First-principles data

[B3LYP-D4/C-PCM with 12 explicit outer waters] [W(OH)2(H2O)4]2+ in water, octahedral, S = 1: average W–OH bond length = 1.926 Å, average tungsten–water bond length = 2.150 Å, average number of hydrogen bonds donated to outer-sphere water molecules = 9.5, average number of HBs accepted from the outer solvating waters = 1.5